Calculated properties

crystal	symmetry	case	functional	result
Sc2SiS	Cmcm	(010) surface, ending in S over Sc	r²SCAN	outer atoms move out from slab middle (S) 0.08 Å
calcium iron vanadium oxide (Ca3Fe4V6O24)	P-1, #2	(001) surface plane, outermost layer FeO2, subsurface V, from the bulk band edges	HSE	ionization potential 8.3 eV